First-principles data

Crystal & System & Functional & Remark & Result \\
\hline
Ru_Sc at the Al3Sc(111)/α-quartz SiO2(0001) coincidence interface with O-terminated SiO2 & 1 solute per 0.87 nm², 3:4 surface unit cell match, twist angle 30°, SiO2 strain 1.7% and 1.7% & r²SCAN & this method missed its lab check; an idealized interface, with no sites tried inside the SiO2; the partner has distorted; a lower structure may exist; the conductor would break within itself first; the fracture surfaces are metastable; the bare oxygen-rich face may have a lower form & Rice-Wang change in the work of separation per solute atom (negative if embrittling) (solute on the Al3Sc fracture surface) -0.47 eV; change in the work of separation per area (solute on the Al3Sc fracture surface) -0.09 J/m² \\
Ru(0001)/β-Si3N4(0001) CSL heterointerface containing Zr & 1 solute per 1.58 nm², 25:3 surface unit cell match, twist angle 30°, Si3N4 strain 2.6% and 2.6% & PBEsol & the same calculation in r2SCAN missed its lab check; an idealized interface, with no sites tried inside the Si3N4; the fracture surfaces are metastable; includes a transfer of charge that parted faces wouldn't have & Rice-Wang change in the work of separation per solute atom (negative if embrittling) (solute on the Si3N4 fracture surface) 0.14 eV \\
substitutional Pd on the Al sublattice at the (211) twin boundary in θ-CuAl2 & 1 solute atom per 0.74 nm² & r²SCAN & not checked against measurements & Rice-Wang change in the work of separation per solute atom (negative if embrittling) (solute left where the cleavage finds it) 0.66 eV; change in the work of separation per area (solute left where the cleavage finds it) 0.14 J/m²; free-surface segregation energy from a substitutional site in bulk CuAl2 (negative if bound) (solute left where the cleavage finds it) -0.04 eV \\
Ge at the Cu(111)/TaN(0001) coincidence interface with Ta-terminated WC-type TaN & 1 solute per 0.66 nm², 4:3 surface unit cell match, twist angle 30°, TaN strain -0.6% and -0.6% & RPBE & the same calculation in r2SCAN missed its lab check; an idealized interface, with no sites tried inside the TaN; the conductor would break within itself first & Rice-Wang change in the work of separation per solute atom (negative if embrittling) (solute on the Cu fracture surface) -0.24 eV \\
Pt-segregated Mo(110)/TiN(001) coincidence interface & 1 solute per 0.84 nm², 12:10 surface unit cell match, twist angle 26.2°, TiN strain -1.9% and -4.1% & r²SCAN & this method missed its lab check; an idealized interface, with no sites tried inside the TiN; the fracture surfaces are metastable & Rice-Wang change in the work of separation per solute atom (negative if embrittling) (solute on the Mo fracture surface) -0.74 eV; change in the work of separation per area (solute on the Mo fracture surface) -0.14 J/m² \\
Pd segregated at the Σ5 (310)[001] symmetric tilt grain boundary in bcc Mo & 1 solute atom per 0.78 nm² & PBEsol & only its sign in r2SCAN was checked against measurements & Rice-Wang change in the work of separation per solute atom (negative if embrittling) (solute at its most stable site on either fracture surface) -1.08 eV \\
Co replacing Si at the (101) twin boundary in C54-phase TiSi2 & 0.80 nm² of boundary area per solute atom, cell axes in order of increasing length a, b, c & RPBE & not checked against measurements & Rice-Wang change in the work of separation per solute atom (negative if embrittling) (solute at its most stable site on either fracture surface) -0.60 eV \\
interfacial In at coincident Cu(111)/3C-SiC(-1-1-1) (C-terminated) & 1 solute per 0.72 nm², 13:9 surface unit cell match, twist angle 13.9°, SiC strain -1.4% and -1.4% & RPBE & the same calculation in r2SCAN missed its lab check; an idealized interface, with no sites tried inside the SiC; includes a transfer of charge that parted faces wouldn't have & Rice-Wang change in the work of separation per solute atom (negative if embrittling) (solute on the SiC fracture surface) -1.48 eV \\